Crystal; Case; Method; Remark; Isotropic HFCC of ²⁹Si [MHz]; Anisotropic part b of the silicon-29 hyperfine interaction (where A∥ = a + 2b) [MHz]
4H-silicon carbide; Si-site Mg adjacent to C-site P, 4H polytype, charge +1, spin 1, on the quasi-cubic site of C and the quasi-cubic site of Si, about Cs symmetry, nucleus: Si with 4 C at 1.85 to 1.88 Å, 1.85 Å from the atom with the most spin, mean of 2 alike, the higher in isotropic coupling's size of 2 such; DD-PBE0 on HSE06 geometries; the isotropic part lacks core polarization; 14.1; -0.48